{"compound": "C16H10BrNO3", "space_group": "P-1, no. 2", "method": "r2SCAN+rVV10", "n-type DOS effective mass [m_0]": 2.7, "effective conduction band density of states (300 K) [cm⁻³]": 1.1e+20, "energy separation between the two lowest conduction bands [eV]": 0.08, "hole effective mass [m_0]": 4.8, "m*_DOS,h [m_0]": 4.7, "effective DOS Nv (T = 300 K) [cm⁻³]": 2.6e+20}